[HSE06] Hf0.9Zr0.1S3 in P2_1/m, random mixed crystal: calculated E_gap with SO coupling = 1.96 eV, calculated minimum direct band gap = 2.02 eV, calculated bandgap bowing coefficient b = 0.06 eV
[r2SCAN] BaCe2ZnS5 in I4/mcm, (101) slab, terminated by half a layer of S, with S and Ce beneath, from the bulk band edges: CBM depth below vacuum = 4.23 eV
[HSE06] wurtzite gallium(III) nitride, Li-Zn pair (Li_Ga–Zn_Ga) (remark: the host may rearrange around Li_Ga–Zn_Ga(+1); a lower state of Li_Ga–Zn_Ga(+1) may be missing; the host may rearrange around Li_Ga–Zn_Ga(0)): donor level (0/1+) above Ev = 0.58 eV, donor level (0/1+) below Ec = 2.62 eV
[r2SCAN] Dy4B4O11F2 in C2/c, (100) surface, ending in O over Dy, from the bulk band edges (remark: 4f levels left out): valence band maximum below the vacuum level = 6.77 eV
[r2SCAN] KYbS2 in R-3m, (10-11) slab, terminated by half a layer of K, with S beneath: E_vac − EF = 4.30 eV
[r²SCAN on a learned potential's paths] Mg3Rh4Al in P4/mmm, Rh_i migration, path: the easiest: diffusion barrier = 0.09 eV
[HSE06] AgInW2O8 (silver indium tungstate) in P2/c, vacancy on the In sublattice: donor level (0/1+) above Ev = 0.07 eV, donor level (0/1+) below Ec = 3.45 eV, transition level (2−/0) above Ev = 0.74 eV, transition level (2−/0) below Ec = 2.78 eV, triple acceptor level (3−/2−) above Ev = 0.90 eV, triple acceptor level (3−/2−) below Ec = 2.62 eV
[r2SCAN] SrAu2Sn2 in P4/nmm, (112) surface, ending in AuSn over Sr2Au2Sn2: displacement of surface gold atoms away from the middle of the slab = -0.57 Å, displacement of surface tin atoms away from the middle of the slab = 0.41 Å